Simulation summary

Task: estimate the HSE06@PBE result for the (0001) surface of beta-Ge3N4 (P63/m) (7.8 Å film).
Answer: calculated direct gap E_g,dir 1.851 eV

Task: estimate the DFT-PBEsol result for an isolated sheet of ordered PtSe0.75S0.25Te (remark: doubtful).
Answer: electron affinity χ 4.77 eV